Calculated properties

the [VO(H2O)5]²⁺ complex in water (doublet state, octahedral geometry) was studied in B3LYP-D4/C-PCM with no outer waters, where its d(V–O_oxo) equals 1.573 Å, its shortest vanadium–water bond length equals 2.045 Å and its length of the longest vanadium–water bond equals 2.234 Å.
[VO4]3− in water (tetrahedrally coordinated, S = 0 state) was studied in B3LYP-D4/C-PCM with no outer waters, where its d(V–O_oxo) equals 1.719 Å.